Compound, Symmetry, Method, Remark, Ratio of bulk modulus to shear modulus, Longitudinal sound velocity [km s⁻¹], Transverse acoustic velocity [km s⁻¹], Mean sound speed [km s⁻¹], θD [K], Theoretical minimum κL [W/(m K)], experimental value
Ba2Sb2O7, Imma, r²SCAN, -, 1.82, 6.13, 3.45, 3.84, 465, 1.2, -
Mg2ZnGa, Amm2, r²SCAN, "metallic, and in good metals electrons carry most of the heat", 1.73, 4.87, 2.78, 3.09, 349, 0.83, -
LaFe4Sb12, Im-3, r²SCAN, "metallic, and in good metals electrons carry most of the heat", 1.15, 4.46, 2.83, 3.11, 327, 0.70, "longitudinal speed of sound = 4.6 km/s (skutterudite, 298 K, 99% dense), transverse speed of sound = 2.71 km/s (skutterudite, 298 K, 99% dense), Debye temperature = 305 K"
SrV4O10, P-1, r2SCAN+U, -, 2.19, 6.44, 3.43, 3.83, 487, 1.3, -